DFT results

GeSi₁₃ (R3) / GGA-PBEsol (remark: without LO-TO splitting) / highest-frequency Γ mode without LO–TO splitting: 504 1/cm
CdMn3Te4 (P-3m1) / SevenNet-0 (machine-learned potential) (remark: not the ground state; without LO-TO splitting) / highest-frequency Γ mode without LO–TO splitting: 135 1/cm
diamond (C) / revTPSS (remark: without LO-TO splitting) / highest-frequency Γ mode without LO–TO splitting: 1301 1/cm [expt.: highest zone-centre phonon 1332 cm⁻¹ (diamond, single crystal, T2g, Raman)]
Li2ScInO4 (I-4m2) / SevenNet-l3i5 (machine-learned potential) (remark: without LO-TO splitting) / highest-frequency Γ mode without LO–TO splitting: 536 1/cm